{"formula": "amorphous InGaZnO4 of low density (5.24 g/cm³)", "case": "O atom (bonded to 1 In, 1 Ga and 1 Zn; to 2 In, 1 Ga and 1 Zn without the defect; 2.63 Å from the defect) at an O vacancy holding two H (charge +2; as one H on metal and a hydroxyl; the missing O was bonded to 2 In and 2 Zn; nearest metals Zn at 1.9 Å, Zn at 2.0 Å, In at 2.3 Å, In at 2.7 Å and Ga at 3.5 Å)", "xc": "HSE06 on r2SCAN geometries", "remark": "such values missed their lab check; a learned potential made the glass", "C_Q(¹⁷O) [MHz]": 4.00}
{"formula": "amorphous SiO2 film surface with an areal OH density of 4.1/nm²", "case": "reaction O-H* + SiMe3Cl → O-SiMe3* + HCl (SiMe3Cl = chlorotrimethylsilane), cell footprint 1.45 nm², gas pressure set to 10 Pa", "xc": "transition-state theory on ωB97M-V//r2SCAN+rVV10", "remark": "r2SCAN+rVV10 missed its lab check on sticking probabilities; one patch of a glass that a learned potential made; the slab has a lower form", "activation energy for reaction out of the adsorbed state from the Arrhenius equation at 250 °C [eV]": 1.42, "lg(k/s⁻¹) for the reaction starting from the adsorbed state, 250 °C": -2.4, "log10 k_r (reverse reaction, k_r in s⁻¹) at 250 °C": -0.8, "log10 of the reactive sticking coefficient at 250 °C": -11.3}
{"formula": "Si(111) slab with a single H atom adsorbed on every top-layer atom", "case": "band of the symmetric C-H stretch of CH3 bonded to Si (3 modes per cell) at the reacting site after the step Si-H* + SiMe3(NMe2) → Si-SiMe3* + HNMe2, slab model with a cell area of 1.2 nm²", "xc": "DFT (PBEsol)", "remark": "not checked against measurements; the product may have lower forms; rough, from few k-points", "infrared band strength per cell, summed over the two in-plane axes [km/mol]": 11}
{"formula": "surface reaction MoF5(ads) + AlH3(ads) → AlH3F(ads) + MoF4(ads) on Mo(110)", "xc": "r2SCAN+rVV10//rev-vdW-DF2", "remark": "the same calculation in rev-vdW-DF2 missed its lab check; a reactant or product has no intact minimum; further bonds break past the saddle", "E_TS − E_IS, with the reactants adsorbed separately as the initial state [eV]": 0.80}
{"formula": "monoclinic HfO2", "sg": "P21/c", "case": "Fe on Hf's site, charge -2, spin 2, about C1 symmetry", "xc": "PBEsol on HSE06 geometries", "N↑ − N↓ summed over all Fe atoms [electrons]": 3.61, "N↑ − N↓ summed over all Hf atoms [electrons]": 0.03, "N↑ − N↓ summed over all O atoms [electrons]": 0.36}
{"formula": "the reaction CH3NHCH2* → CH3NHCH* + H* on Ru(10-11)", "xc": "rev-vdW-DF2", "remark": "not checked against measurements", "energy of reaction with all species adsorbed separately [eV]": -0.35}